Calculated properties

- tetragonal La₂MgPd₄Zn₃ (P4̄m2): DFT-r2SCAN elastic modulus c11 113 GPa, elastic modulus c12 72.7 GPa, elastic modulus c13 84.1 GPa, elastic modulus c33 119 GPa, elastic modulus c44 23.1 GPa, elastic modulus c66 24.4 GPa
- rhombohedral Li₂HgCdI₆ (R3): r²SCAN+rVV10 E above hull 32 meV/atom, cohesive energy per atom 2.23 eV/atom, crystal density 5.42 g/cc, formation energy with SOC -0.817 eV/atom
- monoclinic CrSbF₁₀ (P2₁/c): r²SCAN+U+rVV10 shear modulus of elasticity 12.2 GPa, Young's modulus E 29.6 GPa, Poisson's ratio 0.22, crystal density 3.91 g/cc, bulk modulus 17.1 GPa, universal anisotropy factor AU 0.51
- TiMoGe (Pnma): DFT-r2SCAN average net Bader charge per Ti atom 1.30 e, average net Bader charge per Mo atom -0.09 e, average net Bader charge per Ge atom -1.21 e
- tetragonal LiGaNpCl₆ (P4₂nm): r²SCAN+U 4s orbital population per Ga atom (occupied states) 1.9, normalized first moment of the occupied Ga 4s projected density of states about the VBM -2.33 eV, 4p orbital population per Ga atom (occupied states) 0.8, 6d orbital population per Np atom (occupied states) 2.1, 5f orbital population per Np atom (occupied states) 3.8, normalized first moment of the occupied Np 5f projected density of states about the VBM -1.82 eV
- ScMnPd6 (P4/mmm): DFT-r2SCAN principal component of the electric field gradient at the scandium site -0.22 ×10²¹ V/m², quadrupole asymmetry parameter for scandium 0.00, Sc quadrupolar coupling magnitude 1.16 MHz, maximum scandium nuclear quadrupole resonance (NQR) frequency 0.249 MHz, principal component of the electric field gradient at the manganese site -0.09 ×10²¹ V/m², quadrupole asymmetry parameter for manganese 0.00
- triclinic Sr₂B₅O₉(OH)·H₂O (P1): DFT-HSE06 calculated minimum vertical gap between the valence and conduction bands 7.00 eV, bandgap calculated with spin–orbit coupling (SOC) 6.95 eV
- orthorhombic Cs₂SnTe₄ (Pnma): r²SCAN+rVV10 E_form -0.8 eV/atom
- Ti3Ru4Al (I4/mmm): DFT-r2SCAN real permittivity ε′ at 633 nm 26, imaginary relative permittivity (2nk) at 633 nm 31
- trigonal TlPu₂Br₆ (P3̄1m): r²SCAN+rVV10 shifted to the HSE06 gap long-wavelength limit of the optical refractive index n∞ 2.46, ε∞ 6.06, optical constant n at 589 nm 2.07, static electronic birefringence 1.232, optical anisotropy Δn (589 nm) 0.228, direct absorption onset at α = 1 μm⁻¹ 0.65 eV
- Pt3Zn (Cmmm): DFT-r2SCAN absorption cross section per unit volume of a small sphere in water from 400 to 700 nm 17 μm²/μm³, absorption cross section per unit volume of a small sphere in water from 700 to 1350 nm 3.3 μm²/μm³
- tetragonal FePd₂Pt₅ (I4/mmm): DFT-r2SCAN logarithmic volume derivative of the magnetic moment 1.06, bulk modulus 231 GPa
- trigonal K₂LiMnCl₆ (P3̄m1): r²SCAN+U+rVV10 saturation magnetisation μ_0M_s 0.20 T, Fermi-level spin polarization 100 %
- rhombohedral Ti₂GaC (R3̄m): DFT-r2SCAN Bader volume averaged over Ti sites 9.7 Å^3, Bader volume averaged over Ga sites 22.1 Å^3, Bader volume averaged over C sites 13.0 Å^3
- hexagonal MgMn₃Rh₃P₄ (P6̄m2): DFT-r2SCAN shear modulus of elasticity 72.8 GPa, Young's modulus E 186 GPa, Poisson's ratio 0.28, crystal density 6.80 g/cc, bulk modulus 141 GPa, universal anisotropy factor AU 0.13
- tetragonal Ag₂Zn₂Sn (P4/mbm): DFT-r2SCAN principal component of the electric field gradient at the tin site -9.45 ×10²¹ V/m², quadrupole asymmetry parameter for tin 0.00
- La2Au12Si7 (P-3): DFT-r2SCAN average volume per atom 18 Å3/atom
- Sc3Rh2In4 (P-6): DFT-r2SCAN principal component of the electric field gradient at the scandium site 1.40 ×10²¹ V/m², quadrupole asymmetry parameter for scandium 0.18, Sc quadrupolar coupling magnitude 7.47 MHz, maximum scandium nuclear quadrupole resonance (NQR) frequency 1.59 MHz
- Co5Al2SiB2 (P4/mbm): DFT-r2SCAN plasma frequency ωp 3.08 eV, square root of the mean-square Fermi velocity 3.47 ×10⁵ m/s, ρ0λ product 19.4 ×10⁻¹⁶ Ω m², smallest principal plasma frequency 2.26 eV, highest plasma frequency ωp in any direction 4.27 eV, ρλ along the most favorable axis 11.1 ×10⁻¹⁶ Ω m²
- BaGa2Sb2 (Pnma), 121Sb Mössbauer spectrum: r²SCAN+rVV10 mean isomer shift δ with respect to InSb 0.31 mm/s
- monoclinic BaMnGe₂S₆ (C2/c): DFT-r2SCAN principal component of the electric field gradient at the barium site 9.65 ×10²¹ V/m², quadrupole asymmetry parameter for barium 0.06, Ba quadrupolar coupling magnitude 55.1 MHz, maximum barium nuclear quadrupole resonance (NQR) frequency 27.5 MHz, principal component of the electric field gradient at the manganese site -2.46 ×10²¹ V/m², quadrupole asymmetry parameter for manganese 0.33
- La5AgS8 (I-4): DFT-r2SCAN E_form -2.2 eV/atom
- PdSe6Cl2 (P21/c): r²SCAN+rVV10 E above hull 7 meV/atom, cohesive energy per atom 2.86 eV/atom, crystal density 4.64 g/cc
- triclinic RbAuBr₆ (P1̄): DFT-HSE06 calculated minimum vertical gap between the valence and conduction bands 2.26 eV, bandgap calculated with spin–orbit coupling (SOC) 2.05 eV, calculated Eg^dir (with SOC) 2.22 eV